When TlMn2Cl6 (P-31m) is calculated with Boltzmann equation in r2SCAN+U+rVV10 (remark: without scattering by electrons or spins; metallic, and in good metals electrons carry most of the heat; the lattice part leaves out scattering by electrons, so may be too high), the lattice thermal conductivity in its worst direction at 300 K by the Boltzmann equation in r2SCAN+U is 0.71 W/(m K), the ratio of the best direction's lattice thermal conductivity to the worst's at 300 K by the Boltzmann equation in r2SCAN+U is 1.39 and the mean lattice thermal conductivity in r2SCAN+U with dispersion forces at 300 K is 0.895 W/(m K).
When vanadyl molybdate (VMoO5) (No. 85) is calculated with Boltzmann equation in r2SCAN+U+rVV10 (remark: without scattering by spins), the lattice thermal conductivity in its worst direction at 300 K by the Boltzmann equation in r2SCAN+U is 2.93 W/(m K), the ratio of the best direction's lattice thermal conductivity to the worst's at 300 K by the Boltzmann equation in r2SCAN+U is 2.43, the mean lattice thermal conductivity at 300 K by the Boltzmann equation in r2SCAN+U is 5.72 W/(m K) and the mean lattice thermal conductivity in r2SCAN+U with dispersion forces at 300 K in grains of 20 nm is 2.8 W/(m K).